Compound; Symmetry; Case; Theory; Remark; Result
PdCO3; Pnma; -; r²SCAN+rVV10; -; compression modulus 49 GPa
Eu4Hf13N21; No. 12; neutral nitrogen vacancy (VN), N-rich; r2SCAN; -; ΔEf 0.76 eV
DyCuS2; No. 166; substitutional phosphorus impurity at the sulfur site (PS); r²SCAN, against HSE06's band edges; 4f levels left out; "acceptor energy level EA measured from the top of the valence band 1.08 eV; distance of the deepest charge transition level from the closer band edge 1.08 eV"
Cs2Li2SeS(001) surface; No. 11; -; HSE06, as a correction to r²SCAN; about 0.4 eV more on a face of like energy; "depth of the HSE06 conduction band minimum below the vacuum level 0.09 eV; HSE06 ionization potential of the most stable surface 3.49 eV"
CaPt5; P6/mmm; -; r2SCAN; -; "ρ_calc 15.50 g/cm3; formation energy with respect to competing phases -27 meV atom⁻¹; cohesive energy 5.67 eV per atom; electronic DOS g(EF) 0.52 per eV per atom"
Pt2Te3; R-3m; -; rev-vdW-DF2; -; "ρ_calc 10.61 g/cm3; formation energy with respect to competing phases -2 meV atom⁻¹; electronic DOS g(EF) 0.29 per eV per atom"
HfSi3S8; No. 4; -; HSE06; -; "calculated smallest direct band-gap energy Eg,dir 2.35 eV; calculated band gap with SOC 2.34 eV"
TaNbSi; Fmmm; (101) surface; r2SCAN; on (101), C next to Nb, H to Nb and Ta; final-state energy for CH4 dissociation onto adjacent sites (r2SCAN) -0.83 eV